Computed values

Crystal  Space group  Functional  Remark  Energy of mixing from Cd3HgTe4 and Cd3HgS4 in the Cm structure [meV/atom]
monoclinic Cd₃HgTe₂S₂  No. 8  LAK  doubtful: it includes the strain energy of another functional's geometry  58.12
monoclinic Cd₃HgTeS₃  No. 8  PBEsol+D3(BJ)  doubtful: it includes the strain energy of another functional's geometry  29.31